Simulation summary

RPBE//r2SCAN+rVV10 run on F-terminated Si0.5Ge0.5(100)-(2×1) surface with one F per dimer atom, etch step (*Ge)SiF3 + H(g) → *Ge• + SiHF3(g) (H• breaking the last Si-Ge back bond, from the Si side; once the site has reacted with 2 F2), initial Si site coordination: 3 F at 1.56/1.59/1.59 Å + 1 Ge at 2.36 Å, A_cell = 1.22 nm² (remark: not checked against measurements; one random arrangement of the alloy) finished: binding energy of the reactant on the surface before reaction (negative if bound) = 0.08 eV, energy of reaction between the separated reactants and the separated products = -2.61 eV
HSE06-D3(BJ)//r2SCAN+rVV10 run on H-terminated Si(100)-(2×1) (one H per dimer atom), etch step (*Si)2(*SiH)CH + HCl(g) → (*Si)(*SiH)CH2 + *SiCl (HCl breaking the C-Si back bond; C in place of the reacting Si atom), simulation box with 1.18 nm² in-plane area (remark: not checked against measurements) finished: initial-state adsorption energy E_ad (negative for binding) = -0.28 eV, E(product) − E(separated reactants) = -0.38 eV
r2SCAN+rVV10 run on (101)-oriented α-cristobalite SiO2 with 4.9 single surface silanol groups per square nanometer, etch step (*O)3Hf(OH) + HF(g) → (*O)3HfF + H2O(g) (HF replacing OH; Hf in place of the reacting Si atom), simulation box with 1.63 nm² in-plane area (remark: not checked against measurements; a lower adsorbed state, with the proton already passed, may exist) finished: initial-state adsorption energy E_ad (negative for binding) = -0.78 eV
RPBE//r2SCAN+rVV10 run on H-terminated 4H-SiC(000-1), reaction SiH2Cl2(g) + H* → SiH2Cl* + HCl(g) (exchange with a surface group; the two bonds swap partners) at a surface C atom, simulation box cross-sectional area: 0.98 nm2 (remark: not checked against measurements) finished: reactant E_ad (negative for exothermic adsorption) = 0.14 eV, net energy change from isolated reactants to isolated products = 1.02 eV, ΔE_rxn from separated reactants to products still adsorbed on the surface = 1.01 eV, desorption energy of the gaseous byproduct = 0.01 eV
HSE06-D3(BJ)//r2SCAN+rVV10 run on HfF4(100), ligand transfer F* + BBr3 → Br* + BFBr2, which hands Br to a top Hf atom (originally bonded to 6 F), 1.52 nm² cell (remark: not checked against measurements) finished: binding energy of the reactant on the surface before reaction (negative if bound) = -0.61 eV, energy of reaction between the separated reactants and the separated products = -0.48 eV, reaction energy to the adsorbed products, referenced to the separated reactants, excluding desorption = -0.63 eV, desorption energy of the product molecule = 0.15 eV
RPBE//r2SCAN+rVV10 run on unpassivated TiN(100) surface, reaction MoO2Cl2 → MoO2Cl* + Cl* (dissociative adsorption), slab model with a 1.16 nm² lateral cell (remark: not checked against measurements) finished: pre-reaction adsorption energy, negative when bound = -2.44 eV, energy of the product relative to the separated reactants = -2.02 eV
RPBE//r2SCAN+rVV10 run on clean (10-10) facet of GaN, etch step CH3Cl(g) → CH3 (on 1 N) + Cl (on 1 Ga) (CH3Cl breaking its C-Cl bond), simulation box with 0.99 nm² in-plane area (remark: not checked against measurements) finished: initial-state adsorption energy E_ad (negative for binding) = -0.21 eV, E(product) − E(separated reactants) = -1.59 eV
RPBE//r2SCAN+rVV10 run on bare bixbyite Y2O3(111), ligand transfer O* + SOCl2 → O-SOCl* + Cl*, which hands Cl to a top Y atom (originally bonded to 5 O), 1.94 nm² cell (remark: not checked against measurements) finished: binding energy of the reactant on the surface before reaction (negative if bound) = -0.36 eV, E(product) − E(separated reactants) = -0.54 eV
r2SCAN+rVV10 run on pristine anatase TiO2(101), etch step *Ti + *OH + HBr(g) → *Ti-Br + H2O(g) (HBr turning OH into H2O; once the site has reacted with 1 HBr), simulation box with 1.16 nm² in-plane area (remark: not checked against measurements) finished: initial-state adsorption energy E_ad (negative for binding) = -0.77 eV, net energy change from isolated reactants to isolated products = 0.08 eV, E(adsorbed products) − E(separated reactants) = -0.73 eV, desorption energy E_des of the volatile product = 0.82 eV
RPBE//r2SCAN+rVV10 run on otherwise H-terminated Ge(001)-(2×1), reaction SiCl2(g) → SiCl2* (addition to dangling bonds; the Si atom bridges the two sites) at the two atoms of one dimer (bare Ge and bare Ge), slab model with a 2.56 nm² lateral cell (remark: not checked against measurements; one of the step's bonds has already formed) finished: pre-reaction adsorption energy, negative when bound = -0.44 eV
rev-vdW-DF2//r2SCAN+rVV10 run on β-Si3N4(0001) terminated with 6.0 NH2 and 6.0 NH groups per nm², reaction N-H* + Ta(NMe2)5 → N-Ta(NMe2)4* + HNMe2 (first ligand exchange), slab model with a 1.50 nm² lateral cell (remark: not checked against measurements) finished: pre-reaction adsorption energy, negative when bound = -0.59 eV, E(separated products) − E(separated reactants) = -0.08 eV, reaction energy to the adsorbed product state, referenced to the separated reactants, before desorption = 0.61 eV
r2SCAN+rVV10 run on hydroxylated bixbyite In2O3(111) with 3.4×10¹⁴ cm⁻² bridging OH groups, reaction O-H* + InMe3 → O-InMe2* + CH4 (first ligand exchange), slab model with a 1.78 nm² lateral cell (remark: not checked against measurements) finished: pre-reaction adsorption energy, negative when bound = -1.56 eV, E(separated products) − E(separated reactants) = -1.34 eV, reaction energy at the most stable site found, from separated reactants to separated products = -2.13 eV, reaction energy to the adsorbed product state, referenced to the separated reactants, before desorption = -1.62 eV, desorption energy E_des (gaseous product) = 0.29 eV
ωB97M-V//r2SCAN+rVV10 run on H-covered InP(001)-2×2, reaction Ga(C2H5)3(g) + H* → Ga(C2H5)2* + C2H6(g) (exchange with a surface group; the molecule's C atom bonds to the surface group's H atom, and the rest of the molecule stays on the surface) at a surface P atom, one H on each dimer, 1.39 nm² cell (remark: not checked against measurements) finished: pre-reaction adsorption energy, negative when bound = -1.32 eV, E(separated products) − E(separated reactants) = -1.53 eV, reaction energy to the adsorbed product state, referenced to the separated reactants, before desorption = -1.48 eV
HSE06-D3(BJ)//r2SCAN+rVV10 run on hydroxylated β-Ga2O3(010), with 5.8 terminal OH and 5.8 bridging OH per nm², reaction O-H* + HfCl4 → O-HfCl3* + HCl (first ligand exchange), 1.37 nm² cell (remark: not checked against measurements) finished: pre-reaction adsorption energy, negative when bound = -2.69 eV, E(separated products) − E(separated reactants) = -0.88 eV, reaction energy at the most stable site found, from separated reactants to separated products = -2.13 eV, reaction energy to the adsorbed product state, referenced to the separated reactants, before desorption = -1.01 eV, desorption energy E_des (gaseous product) = 0.13 eV
rev-vdW-DF2//r2SCAN+rVV10 run on monoclinic HfO2(-111) ALD starting surface with 2.3 terminal hydroxyls and 2.3 bridging hydroxyls (OH) per nm², reaction (O)2Hf(NEtMe)2* + H2O → (O)2Hf(NEtMe)(OH)* + HNEtMe (co-reactant's ligand exchange; following O-H* + Hf(NEtMe)4 → O-Hf(NEtMe)3* + HNEtMe and then O-H* + O-Hf(NEtMe)3* → (O)2Hf(NEtMe)2* + HNEtMe; the grafted Hf is bonded to three O of the surface), slab model with a 1.31 nm² lateral cell (remark: not checked against measurements) finished: pre-reaction adsorption energy, negative when bound = -1.19 eV, E(separated products) − E(separated reactants) = -0.01 eV, reaction energy at the most stable site found, from separated reactants to separated products = -0.70 eV, reaction energy to the adsorbed product state, referenced to the separated reactants, before desorption = -1.17 eV, desorption energy E_des (gaseous product) = 1.16 eV
RPBE//r2SCAN+rVV10 run on amorphous InGaZnO4 surface with 6.9 OH nm⁻², etch step *Zn + *OH + HI(g) → *Zn-I + H2O(g) (HI turning OH into H2O, with its I going to Zn), periodic surface cell, 1.16 nm² in area (remark: not checked against measurements; one patch of a glass that a learned potential made; the surface is metastable, as it has a lower form) finished: binding energy of the reactant on the surface before reaction (negative if bound) = 0.03 eV, energy of reaction between the separated reactants and the separated products = -0.86 eV, reaction energy to the adsorbed products, referenced to the separated reactants, excluding desorption = -0.30 eV, desorption energy of the product molecule = -0.56 eV
r2SCAN+rVV10 run on hydroxylated wurtzite ZnO(10-10), with 3.0 terminal OH, 3.0 bridging OH and 3.0 H2O per nm², reaction O-H* + TiCl4 → O-TiCl3* + HCl (first ligand exchange), slab model with a 1.34 nm² lateral cell (remark: not checked against measurements; other bonds change too) finished: pre-reaction adsorption energy, negative when bound = -1.62 eV, E(separated products) − E(separated reactants) = -0.97 eV, reaction energy to the adsorbed product state, referenced to the separated reactants, before desorption = -1.46 eV, desorption energy E_des (gaseous product) = 0.49 eV